LAK + Boltzmann transport with a constant mean free path run on beta-MoNi4, r2SCAN structure (remark: the same calculation in r2SCAN missed its lab check) finished: weak-field ordinary Hall coefficient at 295 K with the magnetic field along the a axis = 0.580 ×10⁻¹⁰ m³/C, low-field ordinary Hall coefficient RH at 295 K for B ∥ c = 1.84 ×10⁻¹⁰ m³/C, ordinary Hall effect (OHE) coefficient averaged over orientations at 295 K (weak field, negative for electrons) = 1.00 ×10⁻¹⁰ m³/C
DFT-HSE06 run on trigonal PdTe2 (space group P-3m1), r2SCAN structure (remark: without dispersion, so weakly bound layers or chains may lie too far apart) finished: vF (Fermi-surface average) = 9.13 ×10⁵ m/s
DFT-PBEsol run on SrTiO3 perovskite with 2 Y on Sr sites and 1 strontium vacancy per 8 f.u., lowest arrangement found, stress-free, space group Pmm2, pseudocubic axes a ≤ b ≤ c (remark: not checked against measurements; omits the quantum motion that keeps real SrTiO3 non-polar; includes local shifts around the defects) finished: average polar displacement of Ti along a = 0.000 Å, avg. Ti polar shift ∥ b = 0.000 Å, average polar displacement of Ti along c = 0.208 Å
DFT-r2SCAN run on Ru (space group P63/mmc), Hf on Ru's site finished: relaxation volume in a 216-site supercell = 6.6 Å^3, distance from the point-defect atom to the closest ruthenium atom = 2.71 Å, Q_Bader(Hf), defect atom = 1.61 e
DFT-r2SCAN run on tetragonal WSi2 (space group I4/mmm), C11b structure, in shear on (001) along [100], other stresses relaxed (remark: past the first instability in r2SCAN) finished: strain energy at 24.5% shear strain = 493.7 meV atom⁻¹, strain energy at 26.2% shear strain = 554.4 meV atom⁻¹, strain energy at 28% shear strain = 611.4 meV atom⁻¹
r²SCAN ΔSCF on r²SCAN+rVV10 geometries run on clean TiN(100), O atom (bonded to C; 6.2 Å above the adsorbate-free surface's top heavy atom) of intact adsorbed Mo(CO)6, coverage 0.86 per nm² (remark: its lab check passed, but had no case like this; a charge-transfer final state, so the main line may lie higher) finished: O 1s XPS peak position on a Fermi-referenced binding-energy scale calibrated with one measured line = 533.24 eV
RPBE//rev-vdW-DF2 run on reaction Rh(EtCp)(CO)2(g) + 7 O2(g) → Rh(s) + 7 CO2(g) + 2 CO(g) + 9/2 H2(g) (remark: this method missed its lab check, putting depositions too far uphill) finished: ΔE_rxn (electronic) = -25.56 eV, Gibbs reaction energy at 200 °C, all gases at 1 bar each = -29.37 eV, Gibbs reaction energy at 300 °C, all gases at 1 bar each = -30.01 eV, Gibbs reaction energy at 400 °C, all gases at 1 bar each = -30.66 eV
r²SCAN + SOC run on MoTe2 (space group P21/m), r2SCAN structure, axes b < a < c (remark: without dispersion, so weakly bound layers or chains may lie too far apart; its Fermi surface is small, so slight doping could change this greatly) finished: ρ0λ from the directionally averaged conductivity in the constant-mean-free-path approximation = 170 ×10⁻¹⁶ Ω m²
DFT-r2SCAN run on Cl_O in amorphous In-Ga-Zn-O (In:Ga:Zn = 2:2:1), mean over sites, Fermi level at the conduction band minimum, against ½Cl2 and ½O2 (remark: a learned potential made the glass; not checked against measurements; some of its traps are shallow in r2SCAN, and may ionise in a larger cell) finished: E_form, charge state -1 = 3.35 eV
HISS run on V_O–Cl complex near the a-Al2O3/a-InGa3Zn2O8 interface, 0.3 Å into the amorphous InGa3Zn2O8 from interface 1 (remark: one site in one model; includes a wider rearrangement of the stack; a lower structure may be missing; not checked against measurements) finished: binding energy of Cl relative to a free Cl atom (positive if bound), Fermi level at the VBM of amorphous InGa3Zn2O8 = -1.11 eV, binding energy of Cl relative to a free Cl atom (positive if bound), Fermi level at midgap of amorphous InGa3Zn2O8 = 0.79 eV
DFT-r2SCAN run on Mo self-diffusion along the Σ9 (114)[1-10] symmetric tilt grain boundary in bcc Mo (remark: this method missed its lab check) finished: migration activation energy of Mo monovacancies along [1-10] = 1.08 eV, migration activation energy of Mo monovacancies along [22-1] = 1.08 eV, migration energy of the Mo self-interstitial atom (SIA) in the [1-10] direction = 0.51 eV, migration energy of the Mo self-interstitial atom (SIA) in the [22-1] direction = 0.81 eV
HISS + transition-state theory with a kT/h prefactor run on Si dangling bond back-bonded to three Si atoms near the Si2N2O/Si(001) interface, 1.0 Å into the Si from interface 2, total charge 0, reaction: Si-H + HF → Si-F + H2 (remark: one path at one site in one model; the bonds that change differ from those named; not checked against measurements) finished: log10 of the ZPE-corrected forward rate constant in s⁻¹ at 125 °C = -7.7, log10 of the ZPE-corrected forward rate constant in s⁻¹ at 400 °C = 1.0, log10 of the reverse-reaction rate per second with zero-point vibrational energy correction, 125 °C = -15.3, log10 of the reverse-reaction rate per second with zero-point vibrational energy correction, 400 °C = -3.6
r²SCAN+rVV10 run on wurtzite AlN with 16.7% La on the cation sublattice, the La atoms filling neighboring basal planes in turn, stress-free, Al40La8N48 cell, single domain (remark: this method missed its lab check; uncertain, as one strain is very soft) finished: piezoelectric coefficient d33 = 6.9 pm/V, piezoelectric coefficient d31 = -3.0 pm/V, piezoelectric coefficient d15 = -47.4 pm/V
harmonic transition-state theory on optB88-vdW//rev-vdW-DF2 run on dissociation of adsorbed CH3NCH2O into adsorbed CH3NCHO and H on Cu(111) (remark: the same calculation in rev-vdW-DF2 missed its lab check on barriers) finished: log10(kf/s⁻¹) at 200 °C = 7.2, log10(kf/s⁻¹) at 300 °C = 8.4, log10(kf/s⁻¹) at 400 °C = 9.2, log10(k_rev/s⁻¹) at 300 °C, per site at unit coverages = 0.0
RPBE on r²SCAN geometries run on added Au atom in a-Ru37Ta37N26, relaxed from the largest voids, mean over sites (remark: the same calculation in r2SCAN missed its lab check; a learned potential made the glass; single hops understate the barrier to diffusion) finished: min Em (single hop) = 1.36 eV, solution energy at the saddle point of the lowest-barrier hop, relative to bulk Au = 2.84 eV
r²SCAN with a full core hole run on In-Ga-Zn oxide (amorphous, 2:1:2 metal atomic ratio), O atom (neighbours Zn at 1.99 Å (which has 4 O), In at 2.05 Å (4 O), In at 2.12 Å (5 O), Zn at 2.12 Å (4 O); 3.0 Å from the defect) at an O vacancy (charge 0; the missing O was bonded to 1 In, 1 Ga and 1 Zn; nearest metals Ga at 1.6 Å, Zn at 1.6 Å, In at 2.0 Å, In at 3.5 Å and Ga at 3.6 Å) (remark: such values missed their lab check; a learned potential made the glass) finished: change in oxygen K-edge X-ray absorption onset energy from that of the same atom without the defect = -0.35 eV, shift of the intensity-weighted mean energy of the O K-edge absorption vs. the same atom with the defect absent = 0.03 eV
rev-vdW-DF2 run on reaction of adsorbed SiCH3 with adsorbed H to give adsorbed CH4 and adsorbed Si on the Si-terminated (10-12) surface of TaSi2 finished: transition-state C–Si bond length for the bond being broken = 2.18 Å, forming C-H bond distance at the TS = 1.37 Å, ν‡ (magnitude of the imaginary frequency, fixed slab) = 1230 cm^-1, total net Bader charge of the adsorbed species in the TS geometry = -0.07 e, zero-point energy correction to the forward activation energy = -0.06 eV
r²SCAN ΔSCF on r²SCAN+rVV10 geometries run on dried amorphous SiO2, with strained, exposed Si and 1.4 free OH per nm², C atom (in C3H9HfO3; bonded to 3 H and O; C-O 1.45 Å) of reacted Hf(OMe)4 (split into C3H9HfO3 (on O and Si) and CH3O (on Si)), coverage 0.69 per nm² (remark: its lab check passed, but had no case like this; one small patch, and a learned potential made the glass; the surface is metastable, as it has a lower form; other products may be lower) finished: BE(C 1s) relative to E_vac of the surface prior to adsorption (single-line experimental calibration) = 292.79 eV
PBEsol on rescaled r²SCAN geometries (VASP) run on cubic GaSb (space group F-43m), substitutional N on the Sb sublattice at an anti-phase boundary on (110), charge 0, relative to its site in the bulk (remark: not checked against measurements) finished: segregation energy at a site with 3 gallium and 1 antimony neighbours, 1.2 Å from the fault centre = 0.297 eV, E_seg (3.2 Å from the fault midplane, coordinated by 4 Ga) = -0.066 eV
DFT-HSE06 run on cubic Y2O3 (space group Ia-3), N_O center, in its lowest form at each charge (remark: the supercell may bias an open shell's anisotropy; not checked against measurements) finished: defect level E(+2/0) − Ev, hydrostatic strain with ΔV/V₀ = -1.5% = 1.764 eV, defect level E(+2/0) − Ev, hydrostatic strain with ΔV/V₀ = +1.5% = 1.801 eV, charge transition level ε(+2/0) relative to the VBM at -2% biaxial strain in the (001) plane, most favorable defect orientation = 1.824 eV, charge transition level ε(+2/0) relative to the VBM at +2% biaxial strain in the (001) plane, most favorable defect orientation = 1.816 eV, CTL (+2/0) from the valence band edge at -1% strain, [110] uniaxial loading, most favourable orientation = 1.801 eV, CTL (+2/0) from the valence band edge at +1% strain, [110] uniaxial loading, most favourable orientation = 1.788 eV
ωB97X-D3(BJ) run on gaseous SnOBr2⁺, doublet, cation of: dibromooxotin finished: ZPE = 0.100 eV
r²SCAN+rVV10 with PBEsol's Born charges and ε∞ run on perovskite modification of BaTiO3, (001) film at +3% biaxial strain, space group Amm2, pseudocubic axes a ≤ b, single domain at 0 K and fixed strain (remark: this method missed its lab check; the cell is polar, so this may be a frozen ferroelectric's response) finished: large-signal εr (E ⊥ film plane, ±1 MV/cm) = 70.6, field-induced polarization perpendicular to the film at 1 MV/cm = 6.16 μC cm⁻², volumetric energy storage density (ESD) at 1 MV/cm applied across the film thickness = 3.01 J/cm³
HSE06 + Boltzmann transport with a constant mean free path run on orthorhombic Pd3S (space group Cmcm), r2SCAN structure, axes b < c < a (remark: not checked against measurements) finished: orbital MR (B ⊥ I, Bλ = 100 T nm, three-axis average) = 3.6 %, orbital MR (B ⊥ I, Bλ = 1000 T nm, three-axis average) = 68 %, orbital LMR at B × MFP = 100 T nm (mean of three axes) = 1.7 %, orbital LMR at B × MFP = 1000 T nm (mean of three axes) = 28 %
r²SCAN+rVV10 run on gaseous AlFI2 finished: E(dimer) − 2E(monomer), per dimer = -1.94 eV
DFT-PBEsol run on TiO2:Lu,Ta (rutile, 1 Lu_Ti + 1 Ta_Ti in 8 f.u.), lowest arrangement found, stress-free, space group Cm, the ideal rutile cell's axes a ≤ b, single domain at 0 K and fixed strain (remark: the same calculation in r2SCAN+rVV10 missed its lab check; the cell is polar, so this may be a frozen ferroelectric's response; its symmetry isn't settled; undoped rutile TiO2 comes out much too soft) finished: effective k value along b over ±1 MV/cm = 147, polarisation response to a 1 MV/cm field along b, in the less polarisable sense = 12.73 μC cm⁻², volumetric capacitive energy density at 1 MV cm⁻¹ along b, for the field sign giving the smaller induced polarization = 4.85 J/cm³, induced polarisation along the b axis at 1 MV/cm (softer polarity) = 13.07 μC cm⁻², stored energy density at 1 MV/cm along the b axis for the softer field polarity = 5.41 J/cm³
LAK on r²SCAN geometries run on melt-quenched amorphous InGaZnO4 (quench rate 270 K/ps), O atom (bonded to 2 In and 2 Zn at 1.98 to 2.42 Å), defect-free, quenched sample 4 (remark: such values missed their lab check; a learned potential made the glass) finished: ¹⁷O quadrupole coupling C_Q (eQV_zz/h) = 3.61 MHz
r²SCAN on r²SCAN+rVV10 geometries run on clean NiAl(110), F atom (bonded to Al of the surface) of reacted CF (split into C (on Al and Ni) and F (on Al)), coverage 1.08 per nm² (remark: other products may be lower) finished: ground-state Bader charge of F = -0.87 e, q_Bader(F) with the core hole (hole charge included) = -0.06 e, adsorbate's uptake of Bader electrons in response to core ionisation (overstates the charge transfer) = 0.30
r²SCAN+rVV10 run on GaMe3 adsorbed on 4H-SiC(0001), with one OH on each top Si atom, coverage 1.02 per nm², intact (remark: not checked against measurements; an idealized termination) finished: adsorption energy E_ads (negative = exothermic) = -0.58 eV
PBE0-D3(BJ)/SMD//B3LYP-D4 with no outer waters and a literature proton hydration energy run on ligand substitution in aqueous medium ([TaO(OH)3(H2O)2] + H⁺ + CH3O3S⁻ ⇄ [Ta(CH3O3S)(OH)4(H2O)] + H2O), ligand, in any protonation state: methanesulfonate (remark: not checked against measurements, and ωB97M-V/SMD's mean absolute error on binding constants is 8.1 log units) finished: logarithmic equilibrium constant log K at 25 °C = 6.2
optB88-vdW//r²SCAN+rVV10 run on clean W(110) surface, reaction Mo(NtBu)2(NMe2)2 → Mo(NtBu)(NMe2)2* + NtBu* (Mo(NtBu)2(NMe2)2 = bis(tert-butylimido)bis(dimethylamido)molybdenum), 1.48 nm² cell (remark: r2SCAN+rVV10 missed its lab check on barriers; other bonds change too; the saddle covers only part of the step) finished: transition-state energy relative to the adsorbed state = 0.30 eV, energy of the transition state with respect to the separated reactants = -4.50 eV
ωB97X-D3(BJ) run on gas-phase addition pathway from CrO2Cl2 + HCl to CrO(OH)Cl3 finished: molar reaction entropy ΔrS at T = 298 K and p = 1 bar = -133.5 J/(mol K), reaction zero-point energy change ΔE_ZPE = 12.7 kJ/mol
DFT-PBEsol run on polar orthorhombic (Pca21) ZrO2 with Er on 12.5% of the cation sites and compensating vacancies on 3.12% of the O sites, stress-free, one quasi-random Zr28Er4O62 cell, single domain, axis 1 the long one and 3 along the polarization as counted from fluorite (remark: not checked against measurements; a more distorted form of the stress-free polar phase is lower) finished: elastic modulus C11 = 333 GPa, elastic modulus C22 = 351 GPa, elastic modulus C33 = 362 GPa, elastic modulus C23 = 129 GPa, elastic modulus C13 = 118 GPa, elastic modulus C12 = 142 GPa